First-principles data

* O-site Cl dopant in amorphous InGaZnO (In/Ga/Zn = 5/1/6), at an O site originally bonded to Ga at 1.84 Å, In at 2.06 Å, In at 2.16 Å, Fermi level at the conduction band minimum, against ½Cl2 and ½O2: HSE (remark: a learned potential made the glass; not checked against measurements; one site in one model; the ion has left its site, so it's more like an interstitial near a neutral vacancy) formation energy (charge -1) 3.09 eV
* Li adatom on free-standing monolayer InSe: dielectric-dependent range-separated hybrid r2SCAN (remark: a shallow level, mostly set by the cell's size; depends on the cell's size; such values missed their lab check) transition level above valence band (+1/0) 2.44 eV, transition level below conduction band (+1/0) 0.73 eV, transition level relative to the vacuum level (+1/0) -4.50 eV
* a free-standing (001) film of 6 cation layers cut from polar orthorhombic (Pca21) ZrO2, polar axis c, with 1 × (O replaced by 2 F) on each face per 27 Å² cell, faces named by its polarization as cut: r2SCAN on r2SCAN+rVV10 geometries (remark: not checked against measurements; the film left that phase as it relaxed, and what it became depends on the search; rough, as the bare film leaves this phase) energy change from the bare film (per O replaced by 2 F, taking up HF and giving off H2O, negative if favorable) -3.078 eV
* amorphous 1:3:2 indium-gallium-zinc oxide, In atom (bonded to 5 O; 2.92 Å from the defect) at an O vacancy (charge +2; the missing O was bonded to 1 In, 1 Ga and 1 Zn; nearest metals Zn at 2.4 Å, In at 2.9 Å, Ga at 3.2 Å, Ga at 3.3 Å and Ga at 3.4 Å): HSE06 on r2SCAN geometries (remark: such values missed their lab check, which had only other elements; a learned potential made the glass) quadrupole coupling C_Q of ¹¹⁵In 475 MHz
* reaction Al(N(CH3)2)2(Cp)* → Al(N(CH3)2)2* + (Cp)* on Al-terminated γ-TiAl(110): harmonic transition-state theory on r2SCAN+rVV10//rev-vdW-DF2 (remark: the same calculation in rev-vdW-DF2 missed its lab check on barriers; the slab's lower magnetic state isn't used) log10 of the forward rate constant in s⁻¹ (200 °C) 9.6, log10 of the forward rate constant in s⁻¹ (300 °C) 10.2, log10 of the forward rate constant in s⁻¹ (400 °C) 10.6, log10 of the backward rate constant in s⁻¹ (300 °C, per site at unit coverages) 6.4, log10 of the reaction probability per collision from the gas (300 °C) 0.0
* inward diffusive transport of F at the mixed Al–Sc termination of Al3Sc(111), 1.1 F atoms/nm², from its most stable site on the surface to that up to 2.15 Å deep: BEEF-vdW on rescaled rev-vdW-DF2 geometries (remark: not checked against measurements) overall barrier (without zero-point energy) 2.12 eV
* gaseous SiF2(OH)⁻, singlet, anion of: difluoro(hydroxo)silicon: ωB97X-D3(BJ) zero-point energy 0.497 eV, lowest harmonic wavenumber 176 cm-1, highest harmonic wavenumber 3830 cm-1
* gas-phase silylation Ir(acac)(cod) + SiH4 → Ir(SiH3)(cod) + Hacac, Hacac: acetylacetone (enol), acac: acetylacetonate, cod: 1,5-cyclooctadiene: ωB97X-D3(BJ) Ir-O distance (reacting bond in the first reactant) 2.06 Å, Ir-O Mayer bond order (reacting bond in the first reactant) 0.87, Hirshfeld charge on the Ir in the first reactant 0.20 e, H-Si distance (reacting bond in the second reactant) 1.48 Å, H-Si Mayer bond order (reacting bond in the second reactant) 0.96
* bare Ta(110), ordered monolayer of the carboxylic acid C9H18O2 (R-COOH → RCOO* + ½ H2, R = octyl), 3.72 molecules per nm², 2 per cell: rev-vdW-DF2 (remark: not checked against measurements; a carboxylate has bent over, and binds through its carbon too) reaction energy per molecule (from the uncoated surface and the gas, negative if favourable) -4.05 eV, reaction energy per area (from the uncoated surface and the gas, negative if favourable) -15.1 eV/nm²
* amorphous 4:2:3 indium-gallium-zinc oxide, In atom (neighbours O at 2.14, 2.16, 2.17, 2.21, 2.24 and 2.33 Å; nearest metal Zn at 3.15 Å; 2.84 Å from the defect) at interstitial H (charge 0; as H on metal; nearest metals Zn at 1.8 Å, Ga at 2.6 Å, Zn at 2.8 Å, In at 2.8 Å and In at 3.1 Å): r²SCAN (remark: a learned potential made the glass; the structure isn't a minimum in HSE06; this method's Ga and In couplings were 30 to 70% too small in two measured radicals; the isotropic part lacks core polarization; this form is never the stable one in HSE06) isotropic ¹¹⁵In hyperfine coupling -43.7 MHz, principal ¹¹⁵In hyperfine value (smallest in size) -42.8 MHz, principal ¹¹⁵In hyperfine value (middle in size) -43.7 MHz, principal ¹¹⁵In hyperfine value (largest in size) -44.6 MHz
* SiO2/4H-SiC stack with (0001) and (000-1) interfaces (model 3), added C atom (bonded to 1 O at 1.29 Å, 1 C at 1.44 Å and 1 Si at 1.94 Å; 1.0 Å into the amorphous SiO2 from the interface at the C face (000-1) of 4H-SiC) at interstitial C (charge +2; 1.0 Å into the amorphous SiO2 from the interface at the C face (000-1) of 4H-SiC) in a stack: HSE (remark: one small model of the interface; atoms move off their sites; a lower structure may be missing) intrinsic-atomic-orbital (IAO) charge of C (ground state) 0.13 e
* electron-induced loss of a singly charged oxygen cation from gas-phase SiOFBr leaving neutral SiFBr and 2 free electrons: CCSD(T)//ωB97X-D3(BJ) (remark: not checked against measurements) thermochemical threshold energy at 0 K 18.91 eV
* 3C-SiC, Au_{i} defect: r²SCAN Bader charge of the Au atom (defect charge +1) -0.20 e
* amorphous SiO2 with 4.1 OH per 100 Å² of surface, reaction O-H* + Mo(PhEt)2 → O-Mo(PhEt)(PhEt·H)* (Mo(PhEt)2 = bis(ethylbenzene)molybdenum) at a full inhibitor layer of bis(dimethylamino)dimethylsilane (bound by SiMe2(NMe2)2 + H* → SiC4H12N* + C2H7N; 2.1 per nm²), less one molecule per cell,, 1.45 nm² cell: r2SCAN+rVV10 (remark: a spectator ligand has slipped on or left its metal; an unconfirmed saddle; one patch of a glass that a learned potential made; the reference layer relaxed to a lower form; the slab has a lower form) reacting H-C distance at the transition state 2.02 Å, reacting Mo-O distance at the transition state 2.33 Å, reacting O-H distance at the transition state 1.33 Å, reacting Mo-C distance at the transition state 2.22 Å
* c-In2O3, Au_{In} defect, in its lowest form at each charge: DD-r2SCAN (remark: not checked against measurements) lowest principal value of the elastic dipole (positive if it expands the crystal) (charge 0) -3.0 eV, middle principal value of the elastic dipole (positive if it expands the crystal) (charge 0) 4.4 eV, highest principal value of the elastic dipole (positive if it expands the crystal) (charge 0) 7.2 eV
* gas-phase reaction Hf(MeCp)2(CH3)2 + Si(OH)2(OSiH3)2 → Hf(OSi(OH)(OSiH3)2)(MeCp)(CH3)2 + MeCpH, second reactant: a molecular model of a geminal silanol; surface modeled: silica; MeCpH: 1-methylcyclopentadiene: transition-state theory with Eckart tunneling on PW6B95-D3(BJ)//ωB97X-D3(BJ) (remark: not checked against measurements; part of the path wasn't followed, so the barrier may be higher) log10 of the rate constant in cm³ molecule⁻¹ s⁻¹ (100 °C, high-pressure limit) -24.2, log10 of the rate constant in cm³ molecule⁻¹ s⁻¹ (200 °C, high-pressure limit) -22.8, log10 of the rate constant in cm³ molecule⁻¹ s⁻¹ (300 °C, high-pressure limit) -21.9, log10 of the rate constant in cm³ molecule⁻¹ s⁻¹ (400 °C, high-pressure limit) -21.2
* Pca2₁ HfO2 with an uncompensated oxygen-vacancy concentration of 1.56% of the O sublattice, (111) film at 0% biaxial strain, Hf32O63 cell: r2SCAN+rVV10 effective coordination number of Hf 6.7, mean bond length of Hf 2.130 Å, effective coordination number of O 3.4, mean bond length of O 2.129 Å
* gaseous Si2H5Cl⁺, doublet, cation of: chlorodisilane: ωB97X-D3(BJ) zero-point energy 1.141 eV, lowest harmonic wavenumber 81 cm-1, highest harmonic wavenumber 2334 cm-1
* [YF(H2O)7]²⁺(aq) ⇌ [YF(OH)(H2O)6]⁺(aq) + H⁺(aq): ωB97M-V/SMD//B3LYP-D4 with 12 explicit outer waters plus a DLPNO-CCSD(T) correction found without them (remark: the same calculation in ωB97M-V/SMD missed its lab check; the method's mean absolute error on like measurements is 1.9 log units) pKa at 25 °C 7.2
* zincblende SiGe, Br_{i} defect, an ordered alloy, in the lowest form on its migration path: DD-r2SCAN (remark: a rival form or path lies close; not checked against measurements) lowest principal value of the elastic dipole (positive if it expands the crystal) (charge +1, Fermi level at the valence band top) 6.1 eV, middle principal value of the elastic dipole (positive if it expands the crystal) (charge +1, Fermi level at the valence band top) 8.5 eV, highest principal value of the elastic dipole (positive if it expands the crystal) (charge +1, Fermi level at the valence band top) 31.5 eV
* solid MgCl2 [R-3m], etch reaction MgCl2(s) + THF(g) → MgCl2(THF)(g): r2SCAN+rVV10 overall reaction energy per atom removed 1.35 eV
* NH2/NH-terminated β-Si3N4(0001) (6.0 NH2 nm⁻², 6.0 NH nm⁻²), gain peak (mostly the antisymmetric N-H stretch of hydrogen-bonded NH2 bonded to Si) in the infrared difference spectrum (after less before, reacting groups only, field normal to the surface, 20 cm-1 line width) of the step N-H* + HfCp(NMe2)3 → N-Hf(C5H5)(NMe2)2* + HNMe2, 1.5 nm² cell: r2SCAN+rVV10 (remark: not checked against measurements; the product may have lower forms) infrared intensity gained (per cell, as that of one line of the same height) 23 km/mol
* clean Ru(0001), reaction [C5H14NSi]* + Hf(NEtMe)4 → NEtMe* + [C5H14NSi]Hf(NEtMe)3* (Hf(NEtMe)4 = tetrakis(ethylmethylamido)hafnium) at a full inhibitor layer of (dimethylamino)trimethylsilane (bound by SiMe3(NMe2) → SiC5H14N* + ½ H2; 1.9 per nm²), 1.57 nm² cell, gas at 10 Pa: transition-state theory on r2SCAN+rVV10 (remark: not checked against measurements; from a constrained structure, not a true saddle; with estimated vibrations) log10 of the net rate per site in s⁻¹, ignoring competing reactions (150 °C) -30.5, log10 of the net rate per site in s⁻¹, ignoring competing reactions (250 °C) -26.0, log10 of the net rate per site in s⁻¹, ignoring competing reactions (350 °C) -22.9
* Si dangling bond (backed by two Si and one O) with added Br near the interface of HfO2/SiO2 on Si(001), 0.6 Å into the Si from interface 1, the upper (001) face of Si against SiO2: HSE (remark: one site in one model) net spin moment (charge state 0) 0.00 μB, length of the Br atom's shortest bond, to Si (charge state 0) 2.243 Å, intrinsic atomic orbital (IAO) charge of the Br atom (charge state 0) -0.20 e
* single W adatom on bare WC(0001), ending in W, unreacted with the surface: RPBE (remark: the same calculation in r2SCAN+rVV10 missed its lab check) binding energy against the free atom (positive if bound) 5.65 eV
* H-passivated Si(111) surface with one H bonded to each top-layer Si, band of the symmetric C-H stretch of CH3 bonded to Si (3 modes per cell) at the reacting site after the step Si-H* + SiMe3(NMe2) → Si-SiMe3* + HNMe2, 1.2 nm² cell: rev-vdW-DF2 (remark: the product may have lower forms) mean length of the stretching bonds 1.104 Å
* CoCp2 adsorbed on a free monolayer of h-BN, coverage 0.74 per nm², intact: r2SCAN+rVV10 deformation energy of the surface 0.01 eV, deformation energy of the adsorbate 0.00 eV, interaction energy of the deformed adsorbate and surface -0.46 eV, nonlocal dispersion term of the adsorption energy -0.30 eV
* dissociation step *SiH3SiH2 → *SiH3 + *SiH2 on the (321) facet of Mo: harmonic transition-state theory on optB88-vdW//rev-vdW-DF2 (remark: the same calculation in rev-vdW-DF2 missed its lab check on barriers; the barrier may be far too high, as the path may not begin at the reactant's lowest pose) log10 of the backward rate constant in s⁻¹ (300 °C, per site at unit coverages) -2.9
* CH2N(CH2)CH2C(CH2)O adsorbed on the Cu (111) facet: rev-vdW-DF2 net Bader charge on the adsorbate -0.62 e, work function change on adsorption (one adsorbate per 0.9 nm²) -1.12 eV, highest harmonic wavenumber of the adsorbate 3158 cm-1
* gas-phase reaction HfCl3(StBu) → HfCl3(SH) + Me2C=CH2: ωB97M(2)//PBE0-D3(BJ) (remark: not checked against measurements) reaction enthalpy at 298 K 82.9 kJ/mol
* transition state for Si(CH3)3(OCH3) + Si(OH)(NH2)3 → Si(CH3)3(OSi(NH2)3) + CH3OH in the gas phase, singlet path; second reactant: a molecular model of a silanol on nitride; surface modeled: silicon nitride: ωB97X-D3(BJ) H-O distance (forming bond) 1.07 Å, H-O Mayer bond order (forming bond) 0.67
* HfRh [Pm-3m], r2SCAN structure: PBEsol + Boltzmann transport with a constant relaxation time (remark: the same calculation in r2SCAN missed its lab check on Hall coefficients for a constant mean free path; the lattice has imaginary phonons at 295 K in one or more functionals) ordinary weak-field Hall coefficient at 295 K (negative if electron-like) -0.809 ×10⁻¹⁰ m³/C